the elementary step CH2OH* + * → CHOH* + H* on Ru(10-15) was studied in rev-vdW-DF2 (remark: not checked against measurements), where its Δ_rE for separately adsorbed species equals -0.15 eV.